PET-MAD-S 1.6 (machine-learned potential) predicts that orthorhombic Cu5Mg3 in C222, #21 (under uniaxial strain of -1% in the [001] direction) has a volume of 13.9 Å³ per atom.
PET-OMat-S+D3(BJ) (machine-learned potential) predicts that rhombohedral Bi3SbTe6 in R3m, #160 (under biaxial strain of +1% in the (001) plane) has a volume of 33.6 Å³ per atom.